DFT results

formula, space group, system, method, remark, result
Sn5O6, P2_1/c, "(100) facet, terminated by Sn over O and O, from the bulk band edges", r2SCAN+rVV10, -, conduction band minimum below the vacuum level 3.3 eV
Rb2CuTaSe4, Fddd, Dy on Cu's site, r2SCAN+rVV10 with HSE06 band edges, -, "N_unpaired (excluding 4f, q = +2) 0.00; N_unpaired (excluding 4f, q = +1) 1; N_unpaired (excluding 4f, q = -1) 1"
BiSnSbO6, P-31c, "Sb monovacancy, optimal growth conditions for forming the defect", r2SCAN with HSE06 band edges, -, defect formation energy of the +3 charge state for EF at the valence band edge 7.75 eV; defect formation energy of the +2 charge state for EF at the valence band edge 7.10 eV; defect formation energy of the 0 charge state for EF at the valence band edge 7.86 eV; defect formation energy of the -1 charge state for EF at the valence band edge 8.81 eV; defect formation energy of the -2 charge state for EF at the valence band edge 9.76 eV; defect formation energy of the -3 charge state for EF at the valence band edge 10.92 eV
ordered Mg0.75Zn0.25Se, P-43m, antisite Mg on the Zn sublattice, DD-RSH-CAM, further charges may be stable, (2+/0) charge transition level above the VBM 0.11 eV; (2+/0) charge transition level below the CBM 4.01 eV
BaGeF6, R-3m, hole self-trapping, DFT (r2SCAN), -, energy gain of the trapped state over the delocalized state 1.33 eV; energy level above the valence band maximum 3.57 eV; lattice deformation energy 2.24 eV; activation energy for hopping 0.05 eV
LaTi0.5Co0.5O3, Pnma, substitutionally disordered alloy, r2SCAN+U, -, volume 12 A^3/atom
Cd3SnBr8, R-3m, -, r2SCAN+rVV10, -, energy above the convex hull 26 meV per atom; cohesive energy of the solid 2.58 eV atom⁻¹; ρ_calc 5.03 g/cc; ΔHf (incl. SOC) -0.962 eV atom⁻¹
alpha-Si3N4, P31c, "N monovacancy, 2a site at x = 0, y = 0, z = 0.29, growth conditions giving the lowest defect formation energy", r2SCAN with HSE06 band edges, -, defect formation energy of the +1 charge state for EF at the valence band edge 0.81 eV; defect formation energy of the 0 charge state for EF at the valence band edge 3.46 eV; defect formation energy of the -1 charge state for EF at the valence band edge 6.72 eV; defect formation energy of the -2 charge state for EF at the valence band edge 11.81 eV; defect formation energy of the -3 charge state for EF at the valence band edge 17.23 eV
Ca5Ga2N4, Cmce, "(010) facet, terminated by half a layer of Ca over N and Ga", DFT (r2SCAN), -, surface energy per unit area 1.2 J/m²
Ba7Zr(BO3)6, R-3, "antisite Zr on the Ba sublattice, 3a site at x = 0, y = 0, z = 0, growth conditions giving the lowest defect formation energy", r2SCAN with HSE06 band edges, further charges may be stable, formation energy ΔEf with the Fermi level at the center of the bandgap -1.20 eV
TaPtS5, Cmcm, -, r2SCAN+rVV10, -, electronic density of states N(EF) with SO coupling 0.19 per eV per atom; cohesive energy including spin-orbit coupling 4.78 eV atom⁻¹
Ba2OSe, Pmn21, "F on Se's site, in the growth that favours it most", r2SCAN+rVV10 with HSE06 band edges, -, formation energy ΔEf with the Fermi level at the center of the bandgap -0.86 eV